{"formula": "Pt2Zn3Sn2", "sg": "P63/mmc", "case": "silver substituting for zinc (Ag_Zn) (9-fold site), 1 of 18 replaced", "xc": "r²SCAN", "cell parameter a [Å]": 4.354, "cell length c [Å]": 15.58, "mean dopant–neighbour distance over the 9 closest atoms [Å]": 2.739, "volume change per atom [%]": 0.708}
{"formula": "NiAl2O4", "sg": "Fd-3m", "case": "magnesium substituting for nickel (Mg_Ni), 1 of 4 replaced", "xc": "r²SCAN", "degree of spin polarisation around EF [%]": -100, "net magnetic moment of the simulation cell (spin only) [Bohr magnetons]": 6, "maximum local spin moment [Bohr magnetons]": 1.678}
{"formula": "RaS2", "sg": "C2/c", "case": "(010) surface, slab thickness = 7.2 Å", "xc": "HSE12s", "remark": "doubtful: it includes the strain energy of another functional's geometry", "E_surf [J m-2]": 0.62}
{"formula": "Ir2RhNiAl4", "sg": "P4mm", "case": "neutral nickel antisite on the iridium site (Ni_Ir) (8-fold site), 32-atom supercell", "xc": "r²SCAN", "avg. 1NN radial relaxation around the defect (+ outward, − inward) [Å]": -0.043, "greatest distance moved by any host atom [Å]": 0.046}
{"formula": "V2SiO5", "sg": "I41/amd", "xc": "GGA-PBEsol", "remark": "doubtful: the moment doesn't fit the electron count, so bands are partly filled on this k-mesh", "average DOS within approximately ±0.4 eV of the Fermi level [states/eV per atom]": 0.609, "degree of spin polarisation around EF [%]": 77.62, "maximum local spin moment [Bohr magnetons]": 1.388}
{"formula": "AgCu5", "sg": "Amm2", "xc": "PET-OMAD-S (machine-learned potential)", "atomic volume [Å³/atom]": 12.3}
{"formula": "BeAg2SnTe4", "sg": "I-42m", "case": "(100) surface, slab thickness = 12.1 Å", "xc": "GGA-PBEsol", "EA [eV]": 4.40}
{"formula": "PdRhSe3", "sg": "R-3", "xc": "PET-OMAD-S (machine-learned potential)", "incompressibility [GPa]": 114}
{"formula": "CaLa2O4", "sg": "Fd-3m", "case": "chlorine substituting for oxygen (Cl_O), 1 of 16 replaced", "xc": "DD-PBE0", "calculated largest energy gap near the Fermi level [eV]": 4.168, "calculated E_LUMO − E_HOMO [eV]": 1.761, "net magnetic moment of the simulation cell (spin only) [Bohr magnetons]": 1, "maximum local spin moment [Bohr magnetons]": 0.144}
{"formula": "CuPtF6", "sg": "P-1", "case": "vanadium substituting for platinum, 1 of 6 replaced", "xc": "GGA-PBEsol", "net magnetic moment of the simulation cell (spin only) [Bohr magnetons]": 5, "maximum local spin moment [Bohr magnetons]": 0.633}
{"formula": "MnPd9Ga2", "sg": "P4/mmm", "xc": "r²SCAN", "remark": "not the ground state", "cell parameter a [Å]": 3.916, "cell length c [Å]": 11.50}
{"formula": "TiCoNiAl", "sg": "F-43m", "xc": "MS-B86bl", "average DOS within approximately ±0.4 eV of the Fermi level [states/eV per atom]": 0.863}
{"formula": "Ti6Cu5Al", "sg": "P4mm", "case": "neutral aluminum antisite on the titanium site (Al_Ti) (site 5 of 6), 48-atom supercell", "xc": "r²SCAN", "greatest distance moved by any host atom [Å]": 0.081}
{"formula": "V2Cr3", "sg": "I4/mmm", "case": "neutral vanadium antisite on the chromium site (14-fold site), 25-atom supercell", "xc": "GGA-PBEsol", "average DOS within approximately ±0.4 eV of the Fermi level [states/eV per atom]": 0.840}
{"formula": "Ti3Al", "sg": "I4/mmm", "case": "lead substituting for aluminum (Pb_Al), 1 of 9 replaced", "xc": "HSE", "average DOS within approximately ±0.4 eV of the Fermi level [states/eV per atom]": 0.650}
{"formula": "InClBr2", "sg": "P1", "case": "Se substituting for Cl (site 2 of 2), 1 in 8", "xc": "r2SCAN+D4", "calculated largest energy gap near the Fermi level [eV]": 1.805, "calculated E_LUMO − E_HOMO [eV]": 1.091}